According to DFT (PBEsol), Ta$_2$WCo$_9$ (R3m, rhombohedral) (+1.5% uniaxial strain along [11-20], other dimensions held) has a ⟨d$_{NN}$⟩ of 2.458 Å, a minimum distance from W to its nearest neighbors of 2.507 Å and a largest W–ligand distance in the first coordination shell of 2.575 Å.

According to Stillinger-Weber (force field), CdZnS2 (P3m1) (+2% biaxial strain in the (10-10) plane) has an E$_{strained}$ − E$_{unstrained}$ of 7.567 meV per atom and a mean in-plane normal stress in the tension-positive convention of 2.613 GPa.

At the DFT (PBEsol) level, YSb2 (P6/mmm) shows a ρ$_{calc}$ of 7.045 g/cm³, a ⟨d$_{NN}$⟩ of 3.113 Å, an a of 5.345 Å, a lattice parameter c of 3.167 Å and a mean Sb-site bond distance (CN = 3) of 3.086 Å.

At the rigid-ion Morse (force field) level, ZrSi$_3$O$_8$ (P3, trigonal) (at 1.5 GPa) shows an average volume per atom of 19 A^3/atom.

At the PBE+D3(BJ) level, In$_4$Se$_3$S (P3m1, trigonal) (-1.2% biaxial strain in the (0001) plane) shows an average volume per atom of 28 A^3/atom.

According to DFT (PBEsol), PdHg2Zn (Pmm2) (-3% biaxial strain in the (001) plane) has an average volume per atom of 17 A^3/atom.

According to WC, Fe$_7$Pt (Im$\bar{3}$m, cubic) has a net magnetic moment μ of 2.2 μB/atom.

According to DFT-LDA, NiCu (Pm$\bar{3}$m, cubic) (remark: doubtful) has an electronic density of states near the Fermi level (within about 0.2 eV) of 1.228 states/eV per atom and a relative energy E$_{rel}$ (reference: P$\bar{6}$m2 structure) of 53.57 meV per atom.

At the DFT (PBE) level, CaAl$_2$Si$_2$ (P$\bar{3}$m1, trigonal) (on the lattice of SrAl2Si2) shows an electronic density of states near the Fermi level (within about 0.2 eV) of 0.107 states/eV per atom.

According to DFT (PBE), a sheet of CdF2 has a CBM depth below vacuum of 4.9 eV.

According to PW91, cubic perovskite barium metatitanate (+1.2% biaxial strain in the (001) plane) (remark: doubtful) has a hole conductivity effective mass (directional harmonic mean) of 1.217 m_e.

According to MACE-MPA-0 (machine-learned potential), VTaCSi (R3m, rhombohedral) (-1.2% biaxial strain in the (0001) plane) has an E$_{strained}$ − E$_{unstrained}$ of 2.952 meV per atom and a mean in-plane normal stress in the tension-positive convention of -3.024 GPa.

According to DFT (PBE), HfSnSi$_2$O$_8$ (I$\bar{4}$m2, tetragonal) has an average volume per atom of 11 A^3/atom.

According to DFT (PBE), AlB2-type calcium disilicide (P6/mmm, hexagonal) has an electronic density of states near the Fermi level (within about 0.2 eV) of 0.546 states/eV per atom, an elastic stiffness c11 of 57.55 GPa, an elastic stiffness c12 of 107.2 GPa, an elastic stiffness c13 of 29.06 GPa, an elastic stiffness c33 of 83.63 GPa and an elastic stiffness c44 of 36.39 GPa.

According to HSE06@PBE, Na$_3$LiS$_4$ (P$\bar{3}$m1, trigonal) (-1.2% biaxial strain in the (0001) plane) has a theoretical direct band gap of 2.352 eV.

According to r2SCAN meta-GGA, Pb$_2$SeTe (P3m1, trigonal) (remark: without LO-TO splitting) has a highest-frequency Γ mode without LO–TO splitting of 117 cm^-1.

At the HSE06@PBE level, Rb$_2$AgInF$_6$ (Fm$\bar{3}$m, cubic) (on the lattice of Cs2AgInF6) shows a theoretical direct band gap of 3.706 eV.

According to MACE-MPA-0 (machine-learned potential), RhCuAl2 (P4mm) has an elastic stiffness c11 of 87.38 GPa, an elastic stiffness c12 of 133.8 GPa, an elastic stiffness c13 of 80.23 GPa, an elastic stiffness c33 of 265.2 GPa and an elastic stiffness c44 of 74.04 GPa.

At the SevenNet-l3i5+D3(BJ) (machine-learned potential) level, ZrGeSi$_2$O$_8$ (C2, monoclinic) (remark: without LO-TO splitting) shows a highest-frequency Γ mode without LO–TO splitting of 1043 cm^-1.

According to DFT (PBEsol), Cu$_2$NiSn (Amm2, orthorhombic) (+2% biaxial strain in the (001) plane) has an a of 4.338 Å, a lattice constant b of 5.539 Å, a lattice parameter c of 9.023 Å, a ρ$_{calc}$ of 9.330 g/cm³, a ⟨d$_{NN}$⟩ of 2.557 Å and a minimum distance from Cu to its nearest neighbors of 2.503 Å.

According to r2SCAN meta-GGA, WReTe$_4$ (P$\bar{6}$m2, hexagonal) has an electronic density of states near the Fermi level (within about 0.2 eV) of 0.540 states/eV per atom.

At the GFN1-xTB (tight binding) level, TaSi$_3$C$_4$ (P3m1, trigonal) shows an elastic stiffness c33 of 367.6 GPa, an elastic stiffness c44 of 63.39 GPa, a Poisson's ratio from the Hill-averaged bulk and shear moduli of 0.283, a v$_L$ (polycrystal) of 7.425 km s⁻¹, an isotropic aggregate V$_S$ of 4.082 km s⁻¹ and a Debye temperature from elastic wave velocities of 593.3 K.

At the DFT (PBE) level, In$_3$GaO$_6$ (R3, rhombohedral) shows an a of 5.455 Å, a lattice parameter c of 14.45 Å, a ρ$_{calc}$ of 6.827 g/cm³, a ⟨d$_{NN}$⟩ of 2.077 Å, a minimum distance from Ga to its nearest neighbors of 1.997 Å and a largest Ga–ligand distance in the first coordination shell of 2.116 Å.

According to DFT (PBE), fluorite-type Al2Cu (Fm-3m) (at 10 GPa) has an electronic density of states near the Fermi level (within about 0.2 eV) of 0.274 states/eV per atom and a ⟨v$_F$⟩ of 11.53 10⁵ m/s.

At the DFT (PBEsol) level, BaPbTi$_2$O$_6$ (P4/mmm, tetragonal) (-1.5% biaxial strain in the (001) plane) shows a strain along the (001) plane normal of 1.183 %.

At the optB88-vdW level, La$_2$YAl$_3$O$_9$ (Cmmm, orthorhombic) shows a hole conductivity effective mass (directional harmonic mean) of 0.862 m_e.

At the SevenNet-l3i5 (machine-learned potential) level, MnNiBi$_2$ (P$\bar{3}$m1, trigonal) (remark: without LO-TO splitting) shows a highest-frequency Γ mode without LO–TO splitting of 152 cm^-1.

At the HSE06@PBE level, thallium fluorosilicate (Fm$\bar{3}$m, cubic) (-2% biaxial strain in the (111) plane) shows a theoretical direct band gap of 5.999 eV.

At the r²SCAN+D3(BJ)-ATM level, rutile hafnium(IV) oxide (P4$_2$/mnm, tetragonal) shows a theoretical direct band gap of 4.545 eV. As measured, HfO2 (phase not stated) has a smallest direct gap of 5.9 eV.

According to DFT (PBE), Ba$_2$TiRuO$_6$ (P4/mmm, tetragonal) (-0.5% biaxial strain in the (001) plane) (remark: doubtful) has a net magnetic moment μ of 0.1 μB/atom.

According to PBEsol0, zinc-blende GaAs (F-43m) (+3% uniaxial strain along [110]) (remark: doubtful: the step to a band edge, which was taken from another method's bands, may not hold here) has a theoretical VBM–CBM gap of 1.2 eV. Measurements on unstrained GaAs (F-43m) find a band gap of 1.4 eV (300 K).

According to DFT (PBE), zirconium diarsenide (Pnma, orthorhombic) (+4.5% biaxial strain in the (100) plane) has an electronic density of states near the Fermi level (within about 0.4 eV) of 0.242 states/eV per atom, an E$_{strained}$ − E$_{unstrained}$ of 45.67 meV per atom and a mean in-plane normal stress in the tension-positive convention of 7.682 GPa.